Simulation summary

LaAuInGa2(100) in No. 44, 8.7 Å thick layer by DFT (PBEsol) => surface energy 1.03 J/m2
TiNiSi2(100) in No. 129, 10.7 Å thick layer by DFT (LDA) (remark: doubtful: it includes the strain energy of another functional's geometry) => surface energy 2.39 J/m2
BaIrGa2 in R-3m, (11-20) surface, 6.4 Å film by PET-OMat-S (machine-learned potential) => surface energy 0.80 J/m2
Ag4Al3(010) in No. 8, 4.4 Å thick layer by MACE-MPA-0 (machine-learned potential) => surface energy 0.87 J/m2